compound; space group; system; method; remark; result
Au3Ag3In2; P3m1; (11-20) surface, 4.4 Å film; WC; doubtful; density of states within about 0.2 eV of the Fermi level 0.408 states/eV per atom
Cr4V3; R3m, rhombohedral; (11-20) surface, 6.1 Å film; HISS; -; density of states within about 0.2 eV of the Fermi level 0.728 states/eV per atom
CMoTi; R3m, rhombohedral; (11-20) surface, 6.0 Å film; r²SCAN+SOC; -; density of states within about 0.2 eV of the Fermi level 0.822 states/eV per atom
Pd6CuAs; I4/mmm; (100) surface, 8.1 Å film; r2SCAN meta-GGA; -; density of states within about 0.2 eV of the Fermi level 0.709 states/eV per atom
Ge2V3W3; R32, rhombohedral; (10-10) surface, 9.8 Å film; HSE06 hybrid DFT; -; density of states within about 0.2 eV of the Fermi level 0.494 states/eV per atom
Ti2Al; P-62m; (10-10) surface, 8.7 Å film; HSE06 hybrid DFT; -; density of states within about 0.2 eV of the Fermi level 0.399 states/eV per atom
Cr2MnO8Ta; Cmmm, orthorhombic; (100) surface, 9.5 Å film; DFT (PBEsol); not the ground state; "density of states within about 0.2 eV of the Fermi level 0.399 states/eV per atom; spin polarisation near the Fermi level 96.28 %; largest spin moment on one atom 3.288 μB"
PPdSc; P-62m, hexagonal; (10-10) surface, 11.3 Å film; r2SCAN meta-GGA; -; density of states within about 0.2 eV of the Fermi level 0.646 states/eV per atom
Al3Sc2Zn; P6_3/mmc, hexagonal; (10-10) surface, 9.2 Å film; DFT (PBEsol); -; density of states within about 0.2 eV of the Fermi level 0.879 states/eV per atom
Hf2TaSSe5; Cm; -; rVV10; -; "density of states within about 0.2 eV of the Fermi level 0.345 states/eV per atom; shear modulus (Hill average) 25.12 GPa; Young's modulus (Hill average) 61.92 GPa; Poisson's ratio (Hill average) 0.233"
CoMo2Ni; I4/mmm, tetragonal; (100) surface, 5.5 Å film; DFT (PBEsol); -; "density of states within about 0.2 eV of the Fermi level 1.117 states/eV per atom; spin polarisation near the Fermi level -3.94 %; largest spin moment on one atom 0.714 μB"
CHf2In2Ti4; I4/mmm, tetragonal; (101) surface, 14.7 Å film; vdW-DF3-opt2; -; density of states within about 0.2 eV of the Fermi level 1.156 states/eV per atom
AuHf2Ta; P4/mmm, tetragonal; -; WC; -; "density of states within about 0.2 eV of the Fermi level 0.861 states/eV per atom; mean Fermi velocity 3.995 10⁵ m/s"
Ta4Au; -; (001) film, about 11 Å thick ({110} on the underlying cubic axes), with Nb for the outermost Ta; DFT (PBEsol); -; density of states within about 0.2 eV of the Fermi level 0.835 states/eV per atom
NTiV; P3m1, trigonal; -; PBEsol+SOC; -; density of states within about 0.2 eV of the Fermi level 0.424 states/eV per atom
AuCd-type MoPt; -; (110) surface, 8.1 Å film; rMS-RPBEl; -; density of states within about 0.2 eV of the Fermi level 0.887 states/eV per atom
AlBaGa; P-6m2, hexagonal; (11-20) surface, 17.7 Å film; r²SCAN+D3(BJ)-ATM; -; density of states within about 0.2 eV of the Fermi level 0.628 states/eV per atom
CsCl-type uranium monoarsenide; -; (110) surface, 7.3 Å film; DFT (PBEsol); -; "density of states within about 0.2 eV of the Fermi level 2.551 states/eV per atom; spin polarisation near the Fermi level 81.75 %"
GeSeTe; C2/m, monoclinic; two-dimensional (2D) nanosheet, 2 layers; HSE06+D3(BJ); -; density of states within about 0.2 eV of the Fermi level 0.370 states/eV per atom
Ag5Zr3; P4/mmm, tetragonal; -; HISS; -; density of states within about 0.2 eV of the Fermi level 0.446 states/eV per atom
Bi2CaMn2; P2_1/m, monoclinic; (010) surface, 6.1 Å film; HSE06 hybrid DFT; not the ground state; "density of states within about 0.2 eV of the Fermi level 0.230 states/eV per atom; spin polarisation near the Fermi level 39.79 %; largest spin moment on one atom 4.344 μB"
NbTa2W3; Cmmm, orthorhombic; (010) surface, 6.8 Å film; DFT (PBEsol); -; density of states within about 0.2 eV of the Fermi level 0.964 states/eV per atom
BCCuY; P4/nmm, tetragonal; -; OFR2; -; density of states within about 0.2 eV of the Fermi level 0.267 states/eV per atom
MoTaV; -; (100)-oriented film, about 8 Å thick (on the ordered crystal's own axes), with Ti for the outermost V; DFT (PBEsol); -; density of states within about 0.2 eV of the Fermi level 0.938 states/eV per atom
MnNi3; I4/mmm, tetragonal; (100) surface, 5.3 Å film; DFT (PBEsol); -; "density of states within about 0.2 eV of the Fermi level 1.386 states/eV per atom; spin polarisation near the Fermi level -14.99 %; largest spin moment on one atom 3.673 μB"
RhTa8; I4/mmm, tetragonal; (100) surface, 9.7 Å film; DFT (PBEsol); -; density of states within about 0.2 eV of the Fermi level 1.029 states/eV per atom
IrTi4Zr; C2/m, monoclinic; -; r2SCAN meta-GGA; -; density of states within about 0.2 eV of the Fermi level 0.978 states/eV per atom
Al3Ge2Mg3Zn; P-62m, hexagonal; (10-10) surface, 5.8 Å film; vdW-DF-cx; -; density of states within about 0.2 eV of the Fermi level 0.541 states/eV per atom
C3Hf2V; P-3m1, trigonal; (10-10) surface, 10.9 Å film; r2SCAN meta-GGA; -; density of states within about 0.2 eV of the Fermi level 0.472 states/eV per atom
lutetium polonide; Fm-3m, cubic; -; r2SCAN meta-GGA; -; "density of states within about 0.2 eV of the Fermi level 0.649 states/eV per atom; mean Fermi velocity 7.150 10⁵ m/s"
Co2NiPd; P-6m2, hexagonal; (11-20) surface, 7.7 Å film; HSE06 hybrid DFT; -; "density of states within about 0.2 eV of the Fermi level 0.219 states/eV per atom; spin polarisation near the Fermi level -3.45 %; largest spin moment on one atom 2.248 μB"
C3Nb2TaTi; R3m, rhombohedral; (11-20) surface, 7.8 Å film; r²SCAN+SOC; -; density of states within about 0.2 eV of the Fermi level 0.546 states/eV per atom